Calculations on Zn5SbO7F [Cm] (start: HSE06) with G₀W₀@HSE06 yield a lowest direct HSE06+G0W0 bandgap of 4.10 eV and a minimum direct gap minus fundamental gap (G0W0 on HSE06) of 0.00 eV.
With G₀W₀@HSE06, we obtain for Y2Al2C3 [R-3m] (start: HSE06) a lowest direct HSE06+G0W0 bandgap of 0.66 eV and a minimum direct gap minus fundamental gap (G0W0 on HSE06) of 0.30 eV.
With G₀W₀@HSE06, we obtain for BaSrCuGaO3Se [P4/nmm] (start: HSE06) a lowest direct HSE06+G0W0 bandgap of 2.11 eV and a minimum direct gap minus fundamental gap (G0W0 on HSE06) of 0.00 eV.
Calculations on ZnGaAlTeSe3 [P1] (start: HSE06) with G₀W₀@HSE06 yield a lowest direct HSE06+G0W0 bandgap of 2.96 eV and a minimum direct gap minus fundamental gap (G0W0 on HSE06) of 0.00 eV.
With G₀W₀@HSE06, we obtain for Ru2TiGe [Fm-3m] (start: HSE06) a lowest direct HSE06+G0W0 bandgap of 0.77 eV and a minimum direct gap minus fundamental gap (G0W0 on HSE06) of 0.42 eV.
With G₀W₀@HSE06, we obtain for OsPt2Sb2As2Te2 [Pca21] (start: HSE06) a lowest direct HSE06+G0W0 bandgap of 0.55 eV and a minimum direct gap minus fundamental gap (G0W0 on HSE06) of 0.31 eV.
Calculations on Hg9Cd11Te4S16 [P-4] (start: HSE06) with G₀W₀@HSE06 yield a lowest direct HSE06+G0W0 bandgap of 1.27 eV and a minimum direct gap minus fundamental gap (G0W0 on HSE06) of 0.00 eV.
Calculations on chalcopyrite InGaSb2 (start: HSE06) with G₀W₀@HSE06 yield a lowest direct HSE06+G0W0 bandgap of 0.51 eV and a minimum direct gap minus fundamental gap (G0W0 on HSE06) of 0.00 eV. As measured, Ga0.5In0.5Sb (alloy, F-43m) has a band gap of 0.43 eV.